Q: What does LAK on r2SCAN geometries give for an O atom (bonded to 1 In, 1 Ga and 1 Zn; 3.89 Å from the defect) at interstitial H (charge -1; as H on metal; nearest metals Zn at 1.6 Å, Zn at 1.8 Å, In at 2.7 Å, In at 2.7 Å and Zn at 3.2 Å) in am-InGaZnO₄ (remark: such values missed their lab check; a learned potential made the glass; usually not the lowest form at this charge; includes a lasting rearrangement of the glass)?
A: The quadrupole coupling C_Q of ¹⁷O is 3.21 MHz.

Q: What does HSE06 on r2SCAN geometries give for an O atom (bonded to 2 In and 2 Zn at 2.07 to 2.18 Å) in amorphous oxide with a metal composition of In:Ga:Zn = 2:1:1 (pristine structure from quench run 5) (remark: such values missed their lab check; a learned potential made the glass)?
A: The quadrupole coupling C_Q of ¹⁷O is -3.61 MHz.

Q: What does LAK on r2SCAN geometries give for an O atom (bonded to 3 In and 1 Zn; to 3 In and 2 Zn without the defect; 2.62 Å from the defect) at an O vacancy (charge +2; the missing O was bonded to 3 In and 1 Zn; nearest metals In at 2.0 Å, In at 2.2 Å, In at 2.6 Å, Zn at 2.8 Å and Zn at 2.9 Å) in amorphous In-Zn mixed oxide with a molar In-to-Zn ratio of 1:3 (remark: such values missed their lab check; a learned potential made the glass; includes a lasting rearrangement of the glass)?
A: The quadrupole coupling C_Q of ¹⁷O is 5.19 MHz.

Q: What does r2SCAN with semicore states give for an O atom (bonded to 2 In and 2 Zn at 1.98 to 2.18 Å) in amorphous In-Ga-Zn oxide (In:Ga:Zn = 3:1:2) (defect-free, quenched sample 2) (remark: such values missed their lab check; a learned potential made the glass)?
A: The quadrupole coupling C_Q of ¹⁷O is 2.51 MHz.